DFT results

| Crystal | Symmetry | System | Functional | Remark | Result |
|---|---|---|---|---|---|
| ferruccite (NaBF4) | Cmcm | - | PBEsol+U | - | conduction-band effective mass 0.62 mₑ |
| WNbSiGe | Pmm2, orthorhombic | - | DFT (PBEsol) | - | cell volume per atom 15.6 Å3/atom |
| Ru₃Sb | Pm3̄m, cubic | - | SevenNet-l3i5 (machine-learned potential) | without LO-TO splitting | top zone-centre optical mode 190 cm-1 |
| tetragonal SrZrO₃ | - | under biaxial strain of -1.2% in the (001) plane | rigid-ion Morse (force field) | - | strain energy per atom 4.423 meV/atom; mean biaxial stress (tension positive) -4.282 GPa |
| CoNi₂B₃ | C2/m, monoclinic | - | BLYP | - | N(E) within ~0.4 eV of EF 0.410 states/eV per atom; energy per atom referenced to the Amm2 atomic arrangement -1.909 meV/atom |
| TiSiO₄ | P2, monoclinic | uniaxial [001] strain of -3% | SevenNet-l3i5 (machine-learned potential) | - | strain energy per atom 2.805 meV/atom; σ (uniaxial, tension positive) -1.480 GPa |
| CoCu | P6₃/mmc, hexagonal | - | DFT (PBEsol) | - | cell volume per atom 10.9 Å3/atom |
| ZnAl2PbO6 | P-6m2 | - | SevenNet-l3i5 (machine-learned potential) | without LO-TO splitting | top zone-centre optical mode 701 cm-1 |
| MgZn3O4 | Cc | - | PET-OMat-S (machine-learned potential) | - | cell volume per atom 12.4 Å3/atom |
| In4Te2SeS | P3m1 | - | r2SCAN meta-GGA | - | conduction-band effective mass 0.10 mₑ |
| GeSi2 | I-4m2 | +2% uniaxial strain along [001] | GFN1-xTB (tight binding) | without LO-TO splitting | top zone-centre optical mode 426 cm-1 |
| Sr₂PbRuO₆ | P4/mmm, tetragonal | - | SevenNet-0 (machine-learned potential) | - | isotropic shear modulus μ (Hill approximation) 48.15 GPa; polycrystalline Young's modulus (Hill) 127.0 GPa; C11 191.5 GPa; C12 107.8 GPa; C13 66.11 GPa; C33 192.2 GPa |
| ordered Zr₀.₅Hf₀.₅O₂ | Pnc2, orthorhombic | at the lattice parameters of ZrTiO₄ | DFT (PBEsol) | without LO-TO splitting | top zone-centre optical mode 807 cm-1 |
| FeOCl | P2/c | -1% uniaxial strain along [100] | rev-vdW-DF2 | - | net magnetization 0.00 Bohr magnetons per atom |
| Ru₃PtRh₂ | P3m1, trigonal | under biaxial strain of -3% in the (0001) plane | DFT-LDA | - | unit-cell parameter a 2.608 Å; unit-cell edge length c 13.21 Å; density 15.02 g cm⁻³; average distance from each atom to its closest neighbor 2.594 Å; shortest Ru–X distance (X in the first shell) 2.566 Å; d_max from Ru to its first coordination shell 2.749 Å |
| ordered Ge₀.₅Si₀.₅O₂ | P2, monoclinic | - | DFT (PBEsol) | - | E_f -2.19 eV/atom |
| HfTi2N3 | I4/mmm | - | DFT-LDA | doubtful: it includes the strain energy of another functional's geometry | E_f -2.38 eV/atom |
| Co4Al3Fe | P4/mmm | P4/mmm order with 33% unlike pairs | DFT (PBE) | - | cell volume per atom 11.6 Å3/atom |
| HfZrCN | P4/mmm, tetragonal | under an applied pressure of 3 GPa | DFT (PBE) | - | lowest Γ-point phonon frequency excluding acoustic modes (imaginary reported as negative) 185.9 cm-1 |
| WReSe₃Te | Imm2, orthorhombic | - | PBE+D3(BJ) | - | theoretical band gap 0.00 eV |
| Ti2Ni2Cu2Al9 | P3m1 | - | PET-OMat-S (machine-learned potential) | - | lowest Γ-point phonon frequency excluding acoustic modes (imaginary reported as negative) 70.65 cm-1 |
| ordered W₀.₅Mo₀.₅O₃ | Pmm2, orthorhombic | - | DFT-LDA | doubtful: it includes the strain energy of another functional's geometry | E_f -2.38 eV/atom |
| ordered Sc₀.₅Ga₀.₂₅Al₀.₂₅N | I4/mmm, tetragonal | - | DFT (PBEsol) | - | cell volume per atom 10.2 Å3/atom |
| HfNb₃WC₅ | R3m, rhombohedral | under biaxial strain of +0.5% in the (0001) plane | MACE-MPA-0 (machine-learned potential) | - | cell volume per atom 11.5 Å3/atom |